Computed values

MnCo4 (I4/m), (110)-oriented surface, 3.9-Å-thick slab
functional: GGA-PBEsol
net magnetic moment: 1.97 μB/atom

YScTi2O7 (C2)
functional: revPBE0
calculated widest gap near the Fermi level: 6.256 eV
calculated gap between filled and empty levels: 6.256 eV

Cd6S5Te (C2)
functional: HSE06@PBE
calculated band gap: 1.65 eV

PtAg (P-3m1), (10-10)-oriented surface, 9.6-Å-thick slab
functional: HSE
remark: doubtful: the cells may differ in a second way, such as a distortion that only some of them made, so their differences needn't come from the stated change
density of states within about 0.2 eV of the Fermi level: 0.519 states/eV per atom